{"compound": "a-Si3N4 with an areal density of 4.3 per nm² for NH2 and 4.3 per nm² for NH", "system": "tris(cyclopentadienyl)lanthanum adsorbed, 1.16 nm² supercell", "method": "r2SCAN+rVV10", "remark": "one patch of a glass that a learned potential made; the slab has a lower form", "change in surface dipole moment per simulation cell upon adsorption (positive when its positive end faces outward) [e Å]": -0.59, "zero-point correction to the adsorption energy, ΔE_ZPE [eV]": 0.05, "ΔS_ads^harm at 250 °C, 1 bar [J/(mol K)]": -209}
{"compound": "clean Cu(111) surface", "system": "CF3C2H4SH adsorbed, 0.88 nm² supercell", "method": "r2SCAN+rVV10", "change in surface dipole moment per simulation cell upon adsorption (positive when its positive end faces outward) [e Å]": 0.34, "change in work function upon adsorption [eV]": -0.69, "zero-point correction to the adsorption energy, ΔE_ZPE [eV]": 0.01, "ΔS_ads^harm at 250 °C, 1 bar [J/(mol K)]": -180}
{"compound": "Si(110), with one H on each top Si atom", "system": "BCl3 adsorbed, 1.25 nm² cell", "method": "r2SCAN+rVV10", "change in surface dipole moment per simulation cell upon adsorption (positive when its positive end faces outward) [e Å]": -0.01, "zero-point correction to the adsorption energy, ΔE_ZPE [eV]": 0.01, "ΔS_ads^harm at 250 °C, 1 bar [J/(mol K)]": -138}
{"compound": "a-WO3 with 4.1 OH/nm² (W native oxide model)", "system": "H2O adsorbed on a full inhibitor layer of acetic acid (bound by AcOH + OH* → C2H3O2* + H2O; 3.4 per nm²), 1.46 nm² supercell", "method": "r2SCAN+rVV10", "remark": "one patch of a glass that a learned potential made", "change in surface dipole moment per simulation cell upon adsorption (positive when its positive end faces outward) [e Å]": 0.12, "zero-point correction to the adsorption energy, ΔE_ZPE [eV]": 0.15, "ΔS_ads^harm at 250 °C, 1 bar [J/(mol K)]": -158}
{"compound": "(3 NH2 + 1 NH3) per 4 top Al atoms on AlN(0001)", "system": "aniline adsorbed, 1.00 nm² supercell", "method": "r2SCAN+rVV10", "remark": "the polar slab has an unscreened field", "change in surface dipole moment per simulation cell upon adsorption (positive when its positive end faces outward) [e Å]": -0.29, "zero-point correction to the adsorption energy, ΔE_ZPE [eV]": 0.02, "ΔS_ads^harm at 250 °C, 1 bar [J/(mol K)]": -163}
{"compound": "bare amorphous HfO2 surface", "system": "HfCl4 adsorbed, 1.19 nm² supercell", "method": "r2SCAN+rVV10", "remark": "one patch of a glass that a learned potential made; the adsorbed molecule has a nearly broken bond", "change in surface dipole moment per simulation cell upon adsorption (positive when its positive end faces outward) [e Å]": -0.71, "zero-point correction to the adsorption energy, ΔE_ZPE [eV]": 0.02, "ΔS_ads^harm at 250 °C, 1 bar [J/(mol K)]": -179}
{"compound": "TiN(111) surface with a full O monolayer at bulk-continuation N sites, one in three O present as O-H", "system": "WF6 adsorbed, 0.93 nm² supercell", "method": "r2SCAN+rVV10", "remark": "crowded by its periodic images; the adsorbed molecule is an ion", "change in surface dipole moment per simulation cell upon adsorption (positive when its positive end faces outward) [e Å]": -0.93, "change in work function upon adsorption [eV]": 1.82, "zero-point correction to the adsorption energy, ΔE_ZPE [eV]": -0.02, "ΔS_ads^harm at 250 °C, 1 bar [J/(mol K)]": -143}
{"compound": "ruthenium (0001) with 100% of its fcc hollows filled by adsorbed H", "system": "HfCl4 adsorbed, 1.01 nm² supercell", "method": "r2SCAN+rVV10", "change in surface dipole moment per simulation cell upon adsorption (positive when its positive end faces outward) [e Å]": 0.01, "change in work function upon adsorption [eV]": -0.01, "zero-point correction to the adsorption energy, ΔE_ZPE [eV]": 0.01, "ΔS_ads^harm at 250 °C, 1 bar [J/(mol K)]": -156}
{"compound": "H-terminated Si0.5Ge0.5(100)-(2×1) (one H per dimer atom)", "system": "Mo(CO)6 adsorbed, 1.22 nm² supercell", "method": "r2SCAN+rVV10", "remark": "one random arrangement of the alloy", "change in surface dipole moment per simulation cell upon adsorption (positive when its positive end faces outward) [e Å]": 0.01, "zero-point correction to the adsorption energy, ΔE_ZPE [eV]": 0.01, "ΔS_ads^harm at 250 °C, 1 bar [J/(mol K)]": -167}
{"compound": "hydroxylated monoclinic ZrO2(-111), with 4.5 bridging OH per nm², carrying the product of O-H* + RuO4 → O-RuO3(OH)*", "system": "H2 adsorbed, 1.33 nm² supercell", "method": "r2SCAN+rVV10", "change in surface dipole moment per simulation cell upon adsorption (positive when its positive end faces outward) [e Å]": 0.03, "zero-point correction to the adsorption energy, ΔE_ZPE [eV]": 0.08, "ΔS_ads^harm at 250 °C, 1 bar [J/(mol K)]": -86}
{"compound": "amorphous Al2O3 film surface with an areal OH density of 7.2/nm²", "system": "methanesulfonic acid adsorbed, 1.11 nm² supercell", "method": "r2SCAN+rVV10", "remark": "one patch of a glass that a learned potential made; the slab has a lower form", "change in surface dipole moment per simulation cell upon adsorption (positive when its positive end faces outward) [e Å]": 0.03, "zero-point correction to the adsorption energy, ΔE_ZPE [eV]": 0.01, "ΔS_ads^harm at 250 °C, 1 bar [J/(mol K)]": -198}
{"compound": "clean W(110) surface", "system": "(1,3-cyclohexadiene)(p-cymene)ruthenium adsorbed, 1.13 nm² supercell", "method": "r2SCAN+rVV10", "remark": "crowded by its periodic images; the adsorbed molecule has a nearly broken bond", "change in surface dipole moment per simulation cell upon adsorption (positive when its positive end faces outward) [e Å]": 1.10, "change in work function upon adsorption [eV]": -1.77, "zero-point correction to the adsorption energy, ΔE_ZPE [eV]": -0.29, "ΔS_ads^harm at 250 °C, 1 bar [J/(mol K)]": -236}
{"compound": "methylated amorphous SiO2 as a model for SiOCH, with 2.8 Si–CH3 nm⁻² and 1.4 OH nm⁻²", "system": "pentanenitrile adsorbed, 1.45 nm² supercell", "method": "r2SCAN+rVV10", "remark": "one patch of a glass that a learned potential made; the slab may have a lower form", "change in surface dipole moment per simulation cell upon adsorption (positive when its positive end faces outward) [e Å]": -0.10, "zero-point correction to the adsorption energy, ΔE_ZPE [eV]": 0.04, "ΔS_ads^harm at 250 °C, 1 bar [J/(mol K)]": -180}
{"compound": "Cu2O(100) with 5.6 bridging OH per nm² (a model of copper's native oxide)", "system": "(benzene)(1,3-cyclohexadiene)ruthenium adsorbed, 1.43 nm² cell", "method": "r2SCAN+rVV10", "change in surface dipole moment per simulation cell upon adsorption (positive when its positive end faces outward) [e Å]": 0.35, "zero-point correction to the adsorption energy, ΔE_ZPE [eV]": 0.01, "ΔS_ads^harm at 250 °C, 1 bar [J/(mol K)]": -184}
{"compound": "bare Mo(110)", "system": "pyridine adsorbed, 1.12 nm² cell", "method": "r2SCAN+rVV10", "change in surface dipole moment per simulation cell upon adsorption (positive when its positive end faces outward) [e Å]": 0.34, "change in work function upon adsorption [eV]": -0.59, "zero-point correction to the adsorption energy, ΔE_ZPE [eV]": -0.09, "ΔS_ads^harm at 250 °C, 1 bar [J/(mol K)]": -193}
{"compound": "bare TiSi2 (C54) (001)", "system": "MoCl5 adsorbed, 1.57 nm² supercell", "method": "r2SCAN+rVV10", "remark": "the slab has a lower form", "change in surface dipole moment per simulation cell upon adsorption (positive when its positive end faces outward) [e Å]": -1.19, "change in work function upon adsorption [eV]": 1.34, "zero-point correction to the adsorption energy, ΔE_ZPE [eV]": 0.04, "ΔS_ads^harm at 250 °C, 1 bar [J/(mol K)]": -213}
{"compound": "amorphous Ta2O5 film surface with an areal OH density of 4.7/nm²", "system": "H2O adsorbed on a full inhibitor layer of (dimethylamino)trimethylsilane (bound by SiMe3(NMe2) + H* → SiC3H9* + C2H7N; 3.9 per nm²), 1.27 nm² supercell", "method": "r2SCAN+rVV10", "remark": "one patch of a glass that a learned potential made; the slab has a lower form", "change in surface dipole moment per simulation cell upon adsorption (positive when its positive end faces outward) [e Å]": 0.07, "zero-point correction to the adsorption energy, ΔE_ZPE [eV]": 0.11, "ΔS_ads^harm at 250 °C, 1 bar [J/(mol K)]": -152}
{"compound": "amorphous TiO2 film surface with an areal OH density of 4.1/nm²", "system": "(dimethylamino)trimethylsilane adsorbed, 1.46 nm² supercell", "method": "r2SCAN+rVV10", "remark": "one patch of a glass that a learned potential made", "change in surface dipole moment per simulation cell upon adsorption (positive when its positive end faces outward) [e Å]": 0.48, "zero-point correction to the adsorption energy, ΔE_ZPE [eV]": 0.09, "ΔS_ads^harm at 250 °C, 1 bar [J/(mol K)]": -210}